Calculated properties

According to PBEsol, Ti2Zn2InGa in P-6m2 (remark: doubtful) has a ρ_ph(300 K) in the ab plane of 51.33 micro-ohm cm, a ρ_ph(300 K) along c of 37.67 micro-ohm cm, an electron-phonon coupling parameter of 0.105 and a mean free path of electrons at 300 K of 12.92 nm.